Simulation summary

When the reaction SnH3* + H* → SnH2* + H2(g) (elimination from an adsorbed fragment; the group's H leaves with the other site's H) at two bonded surface atoms (Si-SnH3 and Si-H) on Si(110) with all other surface sites terminated by H (computational cell spanning 1.25 nm^2) is calculated with r2SCAN+rVV10 (remark: its k-points omit Γ, so the gap may be too wide; the path's product lies well above the lowest), the E_HOMO − E_vac of the slab after the reaction step with any gaseous product removed is -4.68 eV and the E_LUMO − E_vac of the slab after reaction, with any gaseous byproduct removed is -3.83 eV. When the reaction O-AlCl2* + H2 → O-AlHCl* + HCl (co-reactant's ligand exchange; following O-H* + AlCl3 → O-AlCl2* + HCl; the grafted Al is bonded to one O and one OH of the surface) on α-cristobalite SiO2(101) with 4.9 single silanols per nm² (1.63 nm² cell) is calculated with r2SCAN+rVV10, the E_HOMO (slab, vs. vacuum, before reaction) is -8.35 eV, the E_LUMO − E_vac of the slab before reaction is -1.95 eV and the outward dipole moment of the cell at the transition state relative to the unreacted surface is 0.19 e Å. We ran r2SCAN+rVV10 on the etch step Br2(g) → Br (on 1 As) + Br (on 1 In) (Br2 breaking its Br-Br bond) on unpassivated InAs(110) surface (lateral cell size: 1.57 nm²) (remark: its k-points omit Γ, so the gap may be too wide) and found that its HOMO level of the slab before the etch step (E_vac = 0) is -5.40 eV and its vacuum-aligned LUMO level of the starting slab is -3.72 eV. When the etch step *ZnF2 + HCl(g) → *ZnF2-Cl + H (on 1 F), where Cl is shared with Zn (HCl splitting its H-Cl bond) on wurtzite ZnO(0001) fluorinated with 5.6 bridging F nm⁻² (lateral cell size: 1.08 nm²) is calculated with r2SCAN+rVV10 (remark: the polar slab has an unscreened field), the HOMO level of the slab before the etch step (E_vac = 0) is -6.82 eV and the vacuum-aligned LUMO level of the starting slab is -5.23 eV. When the etch step *GeCl2 + HCl(g) → *GeCl2-Cl + H (on 1 O) (HCl splitting its H-Cl bond; once the site has reacted with 2 HCl) on clean rutile GeO2(110) surface (lateral cell size: 1.07 nm²) is calculated with r2SCAN+rVV10 (remark: sensitive to the slab's thickness), the HOMO level of the slab before the etch step (E_vac = 0) is -7.76 eV, the vacuum-aligned LUMO level of the starting slab is -5.57 eV and the outward dipole moment of the cell at the TS relative to the unreacted surface is -0.14 e Å. We ran r2SCAN+rVV10 on the reaction SnH3* + H* → SnH2* + H2(g) (elimination from an adsorbed fragment; the group's H leaves with the other site's H) at two bonded surface atoms (Ge-SnH3 and Ge-H) on otherwise H-covered Si(110) (1.25 nm² cell) (remark: its k-points omit Γ, so the gap may be too wide; the path's product lies well above the lowest) and found that its E_HOMO − E_vac of the slab after the reaction step with any gaseous product removed is -4.86 eV and its E_LUMO − E_vac of the slab after reaction, with any gaseous byproduct removed is -3.71 eV. We ran r2SCAN+rVV10 on the etch step Br2(g) → 2 Br (each on 1 Cu), with the surface's Cu-Cu formed, and Cu-Cu and Cu-Cu parted (Br2 breaking its Br-Br bond) on unpassivated Cu2O(111) surface (lateral cell size: 1.24 nm²) (remark: the surface is metastable, as it has a lower form) and found that its HOMO level of the slab before the etch step (E_vac = 0) is -5.20 eV, its vacuum-aligned LUMO level of the starting slab is -4.31 eV and its outward dipole moment of the cell with the products adsorbed, relative to the unreacted surface is -0.59 e Å. We ran r2SCAN+rVV10 on the etch step *Al + *NH2 + HCl(g) → *Al-Cl + NH3(g) (HCl turning NH2 into NH3; once the site has reacted with 2 HCl) on bare AlN(10-10) (0.93 nm² cell) and found that its HOMO level of the slab before the etch step (E_vac = 0) is -6.79 eV, its vacuum-aligned LUMO level of the starting slab is -3.58 eV, its E_HOMO − E_vac of the slab (after the step, any gaseous product desorbed) is -7.20 eV and its vacuum-referenced energy of the slab's lowest unoccupied state after reaction and desorption of any volatile product is -4.00 eV. We ran r2SCAN+rVV10 on the reaction O-H* + SiH2Cl2 → O-SiH2Cl* + HCl (first ligand exchange) on hydroxylated α-Al2O3(0001) with 5.1 terminal and 5.1 bridging OH per nm² (computational cell spanning 1.37 nm^2) and found that its E_HOMO (slab, vs. vacuum, before reaction) is -7.48 eV, its E_LUMO − E_vac of the slab before reaction is -1.76 eV, its E_HOMO − E_vac of the slab after the reaction step with any gaseous product removed is -7.45 eV and its E_LUMO − E_vac of the slab after reaction, with any gaseous byproduct removed is -1.71 eV. We ran r2SCAN+rVV10 on the etch step (*N)2(*NH)SiF + HF(g) → (*N)2SiF2···*NH2 (HF adding across the Si-N back bond (to *NH)) on amorphous Si3N4 with 4.3 F and 4.3 NH per nm² (at the Si that starts bonded to F at 1.59, N at 1.69, N at 1.80 and N at 1.84 Å, 1.16 nm² cell) (remark: one patch of a glass that a learned potential made; one site of one small amorphous model; the surface is metastable, as it has a lower form) and found that its HOMO level of the slab before the etch step (E_vac = 0) is -6.24 eV, its vacuum-aligned LUMO level of the starting slab is -2.20 eV, its outward dipole moment of the cell at the TS relative to the unreacted surface is -0.21 e Å and its Hirshfeld partial charge on the reacting silicon in the transition state is 0.56 e. We ran r2SCAN+rVV10 on the etch step SOCl2(g) → Cl (on 1 Ga) + SOCl (on 1 As) (SOCl2 breaking its S-Cl bond) on unpassivated GaAs(110) surface (lateral cell size: 1.35 nm²) (remark: its k-points omit Γ, so the gap may be too wide) and found that its HOMO level of the slab before the etch step (E_vac = 0) is -5.54 eV and its vacuum-aligned LUMO level of the starting slab is -3.86 eV. When the reaction O-H* + O-WF5* → (O)2WF4* + HF (later ligand exchange; following O-H* + WF6 → O-WF5* + HF; the grafted W is bonded to two O of the surface) on hydroxylated m-HfO2(-111) surface with 2.3 nm⁻² terminal and 2.3 nm⁻² bridging OH (computational cell spanning 1.31 nm^2) is calculated with r2SCAN+rVV10, the E_HOMO (slab, vs. vacuum, before reaction) is -7.81 eV, the E_LUMO − E_vac of the slab before reaction is -4.00 eV and the outward dipole moment of the cell at the transition state relative to the unreacted surface is 0.12 e Å. We ran r2SCAN+rVV10 on the reaction ZnEt2 → ZnEt* + Et* (dissociative adsorption) on bare ZrO2(-111) in the monoclinic phase (computational cell spanning 1.33 nm^2) and found that its E_HOMO (slab, vs. vacuum, before reaction) is -6.88 eV, its E_LUMO − E_vac of the slab before reaction is -2.72 eV and its Δμz (outward), adsorbed-product state minus pre-step surface is 0.07 e Å. We ran r2SCAN+rVV10 on the etch step COF2(g) → COF (on 1 Ga and 1 O) + F (on 2 Ga), with the surface's Ga-O parted (COF2 breaking its C-F bond) on β-Ga2O3(010) surface without terminating groups (lateral cell size: 1.37 nm²) (remark: the surface is metastable, as it has a lower form) and found that its HOMO level of the slab before the etch step (E_vac = 0) is -6.44 eV, its vacuum-aligned LUMO level of the starting slab is -4.57 eV and its outward dipole moment of the cell with the products adsorbed, relative to the unreacted surface is 0.03 e Å. When the etch step XeF2(g) → F (held as an anion, near the surface but with no covalent bond to it) + F (on 3 Mo) + Xe (near the surface, with no covalent bond to it) (XeF2 breaking its Xe-F bond) on defective monolayer MoS2 (one top-layer V_S per 16 top S sites) (lateral cell size: 1.40 nm²) is calculated with r2SCAN+rVV10 (remark: its k-points omit Γ, so the gap may be too wide), the HOMO level of the slab before the etch step (E_vac = 0) is -6.06 eV and the vacuum-aligned LUMO level of the starting slab is -4.84 eV. We ran r2SCAN+rVV10 on the etch step CH2F2(g) → CH2F (on 1 O and 1 Y) + F (on 3 Y) (CH2F2 breaking its C-F bond) on bare (111)-oriented bixbyite Y2O3 surface (lateral cell size: 1.94 nm²) and found that its HOMO level of the slab before the etch step (E_vac = 0) is -5.72 eV, its vacuum-aligned LUMO level of the starting slab is -2.22 eV and its outward dipole moment of the cell at the TS relative to the unreacted surface is 0.31 e Å. When the etch step (*Ge)2GeH2 + H(g) → (*Ge)GeH3 + *Ge• (H• breaking the Ge-Ge back bond; once the site has reacted with 1 H2) on Ge(100)-(2×1):H with one H per dimer atom (lateral cell size: 1.28 nm²) is calculated with r2SCAN+rVV10 (remark: its k-points omit Γ, so the gap may be too wide), the HOMO level of the slab before the etch step (E_vac = 0) is -4.93 eV and the vacuum-aligned LUMO level of the starting slab is -3.45 eV. We ran r2SCAN+rVV10 on the reaction N-H* + SiH3(NiPr2) → N-SiH3* + HNiPr2 (first ligand exchange) on GaN(10-10) with every surface Ga capped by one NH2 and every surface N by one H (computational cell spanning 0.99 nm^2) and found that its E_HOMO (slab, vs. vacuum, before reaction) is -5.09 eV, its E_LUMO − E_vac of the slab before reaction is -2.53 eV, its E_HOMO − E_vac of the slab after the reaction step with any gaseous product removed is -5.34 eV and its E_LUMO − E_vac of the slab after reaction, with any gaseous byproduct removed is -2.76 eV. When the etch step ClF3(g) → ClF2 (on 2 Mg and 1 O) + F (on 2 Mg) (ClF3 breaking its Cl-F bond) on unpassivated MgO(100) surface (lateral cell size: 1.41 nm²) is calculated with r2SCAN+rVV10, the HOMO level of the slab before the etch step (E_vac = 0) is -5.47 eV and the vacuum-aligned LUMO level of the starting slab is -1.40 eV. We ran r2SCAN+rVV10 on the etch step (*Si)3CH + NF2(g) → (*Si)3C• + NHF2(g) (NF2• taking H) on SiC (4H polytype, (000-1) surface, each top C singly H-terminated) (lateral cell size: 0.98 nm²) (remark: on the hexagonally stacked one of this polytype's two terraces) and found that its HOMO level of the slab before the etch step (E_vac = 0) is -4.08 eV, its vacuum-aligned LUMO level of the starting slab is -1.15 eV and its outward dipole moment of the cell at the TS relative to the unreacted surface is -0.38 e Å. When the etch step (*N)(*O)2Si(OH) + H2O(g) → (*O)2Si(OH)2 + *NH (H2O breaking the Si-N back bond) on amorphous Si2N2O with 1.7 NH2, 3.4 OH and 3.4 NH per nm² (at the Si that starts bonded to O at 1.62, O at 1.63, O at 1.63 and N at 1.71 Å, whose 1.71 Å bond breaks, 1.18 nm² cell) is calculated with r2SCAN+rVV10 (remark: one patch of a glass that a learned potential made; one site of one small amorphous model; the surface is metastable, as it has a lower form), the HOMO level of the slab before the etch step (E_vac = 0) is -5.75 eV, the vacuum-aligned LUMO level of the starting slab is -1.30 eV, the outward dipole moment of the cell at the TS relative to the unreacted surface is 0.13 e Å and the Hirshfeld partial charge on the reacting nitrogen in the transition state is -0.30 e. We ran r2SCAN+rVV10 on the reaction SH* → S* + H* (decomposition of an adsorbed fragment; the group's H moves to a surface P atom that is three or more bonds from its site, and its S atom bonds to a surface Ga atom that is two bonds from its site) at two bonded surface atoms (Ga-SH and P-H) on otherwise adsorbate-free GaP(110) (computational cell spanning 1.25 nm^2) (remark: its k-points omit Γ, so the gap may be too wide) and found that its E_HOMO (slab, vs. vacuum, before reaction) is -5.79 eV and its E_LUMO − E_vac of the slab before reaction is -3.90 eV. When the etch step *Sn + *OH + HBr(g) → *Sn-Br + H2O(g) (HBr turning OH into H2O; once the site has reacted with 1 HBr) on bare rutile SnO2(110) (1.29 nm² cell) is calculated with r2SCAN+rVV10 (remark: sensitive to the slab's thickness), the HOMO level of the slab before the etch step (E_vac = 0) is -7.74 eV, the vacuum-aligned LUMO level of the starting slab is -6.35 eV, the E_HOMO − E_vac of the slab (after the step, any gaseous product desorbed) is -8.04 eV and the vacuum-referenced energy of the slab's lowest unoccupied state after reaction and desorption of any volatile product is -6.72 eV.